[rev-vdW-DF2] the reaction SiH2Cl2* → SiHCl2* + H* on Si-terminated NbSi2(10-12) precovered with 6.5 Br per nm², 1.53 nm² cell (remark: this method missed its lab check on clean surfaces' barriers; the surface itself rearranges; the layer rearranges into a higher form than its reference, and a lower one may exist): reverse activation energy relative to the separately adsorbed products = 0.69 eV, saddle-point energy with respect to the gaseous reactant = 0.74 eV